First-principles data

Formula  Space group  System  Functional  Result
ZrNi3Zn2  P-3m1  In substituting for Zn (next to 8 Ni), 25% In  GGA-PBEsol  density of states within about 0.4 eV of the Fermi energy 0.626 states/eV per atom
CoAl6Si2  P-62m, No. 189  -  vdW-DF-C09  density of states within about 0.4 eV of the Fermi energy 0.245 states/eV per atom
MnAu5Al  P4/mmm, No. 123  Zn_Mn, 1 out of 4  BEEF-vdW  density of states within about 0.4 eV of the Fermi energy 0.362 states/eV per atom; spin polarisation in the vicinity of the Fermi level -6.29 %; net spin magnetisation per cell 4.349 μB; maximum spin magnetic moment on a single atom 4.174 μB
TaPtCu4  F-43m, No. 216  Zn_Cu, 1 out of 16  AM05  density of states within about 0.4 eV of the Fermi energy 0.412 states/eV per atom